Simulation summary

Calculations on a vacant O site in α-MgSO₄ (site 8g at 0.23 0.46 0.25) with r2SCAN with HSE06 band edges (remark: further charges may be stable) yield a (2+/1+) double donor level above the valence band of 0.62 eV, a (2+/1+) double donor level below the conduction band of 7.17 eV, a (1+/0) donor level above the valence band of 1.87 eV and a donor ionization energy (1+/0) of 5.92 eV.